cubic trisilver phosphate (P4̄3n, #218); r2SCAN; effective mass of electrons: 0.41 m0
orthorhombic NaYb₂OsO₆ (Pmn2₁, #31); r2SCAN; effective mass of electrons: 15.00 m0
Pb2Mn2O5 (Pnma); r2SCAN+U; effective mass of electrons: 0.78 m0
AcAgOSe (P4/nmm); r2SCAN; effective mass of electrons: 0.24 m0